Computed values

C4Hf3Mg in Pm-3m by MACE-MPA-0 (machine-learned potential) → volume 12.5 Å³/atom
AgO2Sr in P4/mmm, [001] axis strained by +1.6%, remaining dimensions unchanged by DFT (PBEsol) → lowest optical phonon at the zone centre (negative if imaginary) 91.00 cm⁻¹